AlIn5Ga6O18 in P1 by GGA-PBEsol (remark: doubtful) -> hole effective mass mh* harmonically averaged over directions 5.814 m_e
4H-CdBr2, sheet, number of layers: 2 by r2SCAN+D4 (remark: doubtful) -> hole effective mass mh* harmonically averaged over directions 0.999 m_e